Al incorporated on the Si sublattice in BaSi6ON8 (Imm2) (4d site at (0, 0.34, 0.46)) was studied in r2SCAN with HSE06 band edges (remark: further charges may be stable), where its luminescence band width at room temperature for capture of an electron by the defect with charge 0 equals 0.65 eV.

Vanadium incorporated on the C sublattice in 4H-SiC (Wyckoff position 2a at (0, 0, 0.19), chemical potentials most favourable to the defect) was studied in r2SCAN with HSE06 band edges, where its defect formation energy ΔH_D,q (q = +2, E_F = E_V) equals 4.56 eV, its defect formation energy ΔH_D,q (q = +1, E_F = E_V) equals 5.89 eV, its defect formation energy ΔH_D,q (q = 0, E_F = E_V) equals 7.81 eV, its defect formation energy ΔH_D,q (q = -1, E_F = E_V) equals 10.96 eV and its defect formation energy ΔH_D,q (q = -2, E_F = E_V) equals 14.24 eV.

Within r2SCAN with HSE06 band edges, InAlO3 (P6_3/mmc) (remark: only lower bounds) is found to have a Fermi-level limit for hole doping measured upward from the top of the valence band of 0.68 eV and a depth of the n-type pinning level below E_C of -0.75 eV.

Within DFT-r2SCAN, La3RhO6 (R-3) is found to have an energy above the convex hull of 61 meV atom⁻¹, an energy of cohesion of 6.40 eV/atom and a calculated density of 6.60 g/cm³.

Within r2SCAN with HSE06 band edges, a H interstitial in K3(SeO4)F (I4/mcm) (remark: further charges may be stable) is found to have an E(1+/1−) - E_VBM of 3.75 eV and an E_CBM - E(1+/1−) of 2.46 eV.

In experiments on Ge (Fd-3m), the ionisation energy is 4.9 eV (photoemission threshold). Within DFT-HSE06, the (001) face of Ge-III (top layer a half layer of Ge, then Ge, Ge, Ge and Ge, from the bulk band edges) is found to have a VBM depth below vacuum of 5.03 eV.

A neutral Sc vacancy in Sc2SbS (Pnma) (site 4c at 0.16 0.25 0.24, Sc-rich) was studied in DFT-r2SCAN, where its formation energy before relaxation equals 2.36 eV and its change in net magnetic moment equals 0.0 μB.

Within DFT-HSE06, the (103) face of SrLa2Ta2N6 (I4/mmm) (top layer N, then La and N, from the bulk band edges) is found to have an EA of 2.58 eV.